Compound, System, Method, Mass-weighted displacement ΔQ between the charge states (-1/-2) [amu^½ Å], Largest displacement of an atom between the charge states (-1/-2) [Å]
ferroelectric orthorhombic hafnium dioxide, "hafnium-site vacancy, overall spin moment 1 μB when the defect charge is -1, 0 μB when it is -2", DFT-r2SCAN, 2.87, 0.23